Crystal; Symmetry; System; Theory; Result; experiment
InSiS3; No. 162; -; HSE06+D3; "unit cell dimension a 6.188 Å; c-axis lattice parameter 6.693 Å; ρ 3.578 g/cm³; average nearest-neighbor distance 2.235 Å; shortest In nearest-neighbour distance 2.659 Å; distance from indium to the furthest atom in its first coordination sphere 2.659 Å"; -
MgCa2BaSi2O8; No. 147; -; HSE06 hybrid DFT; "unit cell dimension a 5.432 Å; c-axis lattice parameter 6.804 Å; ρ 4.068 g/cm³; average nearest-neighbor distance 1.831 Å"; a = 5.427, c = 6.795 Å (powder, X-ray and neutron Rietveld)
AgCo2Ru; No. 156; P = 6 GPa; r2SCAN meta-GGA; "unit cell dimension a 2.628 Å; c-axis lattice parameter 8.585 Å; ρ 10.56 g/cm³; average nearest-neighbor distance 2.482 Å; shortest Ru nearest-neighbour distance 2.521 Å; distance from ruthenium to the furthest atom in its first coordination sphere 2.883 Å"; -
Mg4GeS5; No. 79; -; DFT (PBEsol); "unit cell dimension a 8.259 Å; c-axis lattice parameter 5.239 Å; ρ 3.069 g/cm³; average nearest-neighbor distance 2.586 Å; mean separation ⟨d⟩ between sulfur and its 6 closest neighbors 2.614 Å"; -
Mg2SeTe; No. 122; -; r2SCAN meta-GGA; "unit cell dimension a 6.203 Å; c-axis lattice parameter 12.36 Å; ρ 3.565 g/cm³; average nearest-neighbor distance 2.637 Å; shortest Se nearest-neighbour distance 2.588 Å; distance from selenium to the furthest atom in its first coordination sphere 2.588 Å"; -
RhW; No. 51; (010) biaxial strain, ε = +2.4%; r2SCAN meta-GGA; "unit cell dimension a 4.531 Å; cell length b 2.710 Å; c-axis lattice parameter 4.936 Å; ρ 15.71 g/cm³; average nearest-neighbor distance 2.710 Å; shortest Rh nearest-neighbour distance 2.710 Å"; -
Ga2Ag2STe3; No. 5; P = 4.5 GPa; HSE06 hybrid DFT; "unit cell dimension a 12.67 Å; cell length b 6.196 Å; c-axis lattice parameter 5.970 Å; ρ 6.130 g/cm³; average nearest-neighbor distance 2.441 Å; shortest Ga nearest-neighbour distance 2.288 Å"; -
Rh2Ba2Si3Ge3; No. 5; uniaxial strain ε = -1.5% along [001]; r2SCAN meta-GGA; "unit cell dimension a 6.275 Å; cell length b 10.44 Å; c-axis lattice parameter 6.171 Å; ρ 6.433 g/cm³; average nearest-neighbor distance 2.623 Å; shortest Si nearest-neighbour distance 2.388 Å"; -